DFT results

compound & symmetry & functional & cell volume per atom [Å³/atom] \\
\hline
SmTaN2 & P6_3/mmc, #194 & DFT (r2SCAN) & 12.6 \\